Calculated properties

Compound & Space group & Method & Result & measured \\
\hline
MgCd & Pm-3m & r2SCAN meta-GGA & ρ 5.42 g cm⁻³; formation energy with respect to competing phases 18 meV atom⁻¹; E_coh per atom 1.48 eV per atom; DOS at EF 0.31 per eV per atom & - \\
PbIn2Zr2S4 & P-3m1, trigonal & r2SCAN+rVV10 & ρ 5.61 g cm⁻³; formation energy with respect to competing phases 44 meV atom⁻¹; E_coh per atom 4.79 eV per atom; DOS at EF 0.49 per eV per atom & - \\
BaAuBi & P6_3/mmc, hexagonal & r2SCAN meta-GGA & ρ 9.10 g cm⁻³; formation energy with respect to competing phases -94 meV atom⁻¹; E_coh per atom 3.51 eV per atom; DOS at EF 0.04 per eV per atom & - \\
Zr3Si & Pnma, orthorhombic & r2SCAN meta-GGA & ρ 5.99 g cm⁻³; formation energy with respect to competing phases 69 meV atom⁻¹; E_coh per atom 5.99 eV per atom; DOS at EF 0.83 per eV per atom & - \\
La3Th & Pmmm, orthorhombic & r2SCAN meta-GGA & ρ 7.62 g cm⁻³; E_coh per atom 4.40 eV per atom; DOS at EF 1.446 per eV per atom & - \\
Mg2Rh3Al2 & P4/mmm, tetragonal & r2SCAN meta-GGA & ρ 6.62 g cm⁻³; formation energy with respect to competing phases 7 meV atom⁻¹; E_coh per atom 4.72 eV per atom; DOS at EF 0.15 per eV per atom & - \\
ReZn & P-3m1, trigonal & r2SCAN meta-GGA & ρ 14.49 g cm⁻³; E_coh per atom 4.51 eV per atom; DOS at EF 0.389 per eV per atom & - \\
Li4Ta2O5 & Pmma, orthorhombic & r2SCAN+rVV10 & ρ 6.94 g cm⁻³; formation energy with respect to competing phases 146 meV atom⁻¹; E_coh per atom 5.76 eV per atom & - \\
Mn3GeS4 & I4/mmm, tetragonal & r2SCAN+rVV10 & ρ 4.32 g cm⁻³; formation energy with respect to competing phases 61 meV atom⁻¹; E_coh per atom 4.19 eV per atom & - \\
K3RhGe & P4/nmm, tetragonal & r2SCAN meta-GGA & ρ 2.22 g cm⁻³; formation energy with respect to competing phases 16 meV atom⁻¹; E_coh per atom 2.65 eV per atom; DOS at EF 0.42 per eV per atom & - \\
KGa3 & I-4m2 & r2SCAN meta-GGA & ρ 4.33 g cm⁻³; formation energy with respect to competing phases -10 meV atom⁻¹; E_coh per atom 2.57 eV per atom & - \\
HCl (hydrogen chloride) & R3, rhombohedral & r2SCAN+rVV10 & ρ 1.52 g cm⁻³; formation energy with respect to competing phases 26 meV atom⁻¹; E_coh per atom 2.43 eV per atom & HCl (cubic, Fm-3m): density = 1.48 g/cm³ (98.36 K) \\
SrBC3N3 & R-3c, rhombohedral & r2SCAN meta-GGA & ρ 2.58 g cm⁻³; formation energy with respect to competing phases 547 meV atom⁻¹; E_coh per atom 5.94 eV per atom & - \\
Ru2Pd2Be3Al & P4/mmm, tetragonal & r2SCAN meta-GGA & ρ 8.39 g cm⁻³; E_coh per atom 4.98 eV per atom; DOS at EF 0.513 per eV per atom & - \\
ScNbGe & P4/nmm, tetragonal & r2SCAN meta-GGA & ρ 6.12 g cm⁻³; formation energy with respect to competing phases -28 meV atom⁻¹; E_coh per atom 5.50 eV per atom; DOS at EF 0.45 per eV per atom & - \\
elpasolite cesium lithium yttrium chloride & - & r2SCAN+rVV10 & ρ 3.40 g cm⁻³; formation energy with respect to competing phases -28 meV atom⁻¹; E_coh per atom 4.08 eV per atom & density = 3.31 g/cm³ \\
Ta2O5 (tantalum(V) oxide) & I4_1/amd, tetragonal & DFT (PBEsol) & ρ 7.61 g cm⁻³ & Ta2O5 (phase not stated): density = 8.02 g/cm³ \\
ZrMoGe & P4/nmm, tetragonal & r2SCAN meta-GGA & ρ 8.15 g cm⁻³; E_coh per atom 5.65 eV per atom; DOS at EF 0.643 per eV per atom & - \\
BaLa2PtO5 & P4/mbm, tetragonal & r2SCAN meta-GGA & ρ 8.08 g cm⁻³; formation energy with respect to competing phases -41 meV atom⁻¹; E_coh per atom 6.21 eV per atom & - \\
RbIO3 (rubidium iodate) & Cc, monoclinic & r2SCAN meta-GGA & ρ 4.33 g cm⁻³; formation energy with respect to competing phases 60 meV atom⁻¹; E_coh per atom 3.05 eV per atom & RbIO3 (R3m): density = 4.56 g/cm³ \\
Ta3C2 & R-3m, rhombohedral & r2SCAN meta-GGA & ρ 14.81 g cm⁻³; formation energy with respect to competing phases 3 meV atom⁻¹; E_coh per atom 8.53 eV per atom; DOS at EF 0.24 per eV per atom & - \\
AlReO4 & P2/c, monoclinic & r2SCAN meta-GGA & ρ 8.06 g cm⁻³; E_coh per atom 6.05 eV per atom & - \\
BaCdO2 & Cmcm, orthorhombic & r2SCAN meta-GGA & ρ 5.78 g cm⁻³; formation energy with respect to competing phases 144 meV atom⁻¹; E_coh per atom 4.11 eV per atom & - \\
Li2CuSn & F-43m & r2SCAN meta-GGA & ρ 5.32 g cm⁻³; formation energy with respect to competing phases -11 meV atom⁻¹; E_coh per atom 2.91 eV per atom; DOS at EF 0.25 per eV per atom & - \\